DFT results

[DFT-r2SCAN] EuHgSn in P63mc: rms displacement of Eu along c at 298 K = 0.108 angstrom, rms displacement of Eu perpendicular to c at 298 K = 0.112 angstrom, rms displacement of Hg along c at 298 K = 0.153 angstrom, rms displacement of Hg perpendicular to c at 298 K = 0.109 angstrom, rms displacement of Sn along c at 298 K = 0.109 angstrom, rms displacement of Sn perpendicular to c at 298 K = 0.097 angstrom
[DFT-r2SCAN] palladium metaarsenate (PdAs2O6) in P-31m: rms displacement of Pd along c at 298 K = 0.064 angstrom, rms displacement of Pd perpendicular to c at 298 K = 0.062 angstrom, rms displacement of As along c at 298 K = 0.063 angstrom, rms displacement of As perpendicular to c at 298 K = 0.051 angstrom, rms displacement of O along c at 298 K = 0.074 angstrom, rms displacement of O perpendicular to c at 298 K = 0.067 angstrom
[r2SCAN+U] Sr4Ca3MnO8 in R-3m: rms displacement of Sr along c at 298 K = 0.080 angstrom, rms displacement of Sr perpendicular to c at 298 K = 0.075 angstrom, rms displacement of Ca along c at 298 K = 0.072 angstrom, rms displacement of Ca perpendicular to c at 298 K = 0.081 angstrom, rms displacement of Mn along c at 298 K = 0.123 angstrom, rms displacement of Mn perpendicular to c at 298 K = 0.177 angstrom
[r2SCAN+rVV10] NaErCl4 in P2/c: u_rms(Na) along a at 298 K = 0.172 angstrom, b-axis RMS displacement of Na at 298 K = 0.166 angstrom, rms displacement of Na along c at 298 K = 0.161 angstrom, u_rms(Er) along a at 298 K = 0.137 angstrom, b-axis RMS displacement of Er at 298 K = 0.131 angstrom, rms displacement of Er along c at 298 K = 0.122 angstrom